First-principles data

Cs₂PdCl₂F₄ (I4/mmm)
functional: r2SCAN meta-GGA
V/N: 22.7 Å³ per atom